First-principles data

Calculations on the (110) surface of Sc3RhGa2 (P4/mmm) (4.6 Å film) with r2SCAN+D3(BJ)-ATM yield a work function of 3.83 eV. With RS-DDH, we obtain for O substituting for F (site 1 of 3) in NiBF5 (C2/c) (1 in 20) (remark: not the ground state) a calculated widest band gap in the vicinity of the Fermi level of 5.772 eV, a calculated HOMO-LUMO gap of 5.772 eV, a total spin magnetic moment of the cell of 9 μ_B and a maximum atom-resolved spin moment of 1.827 μ_B.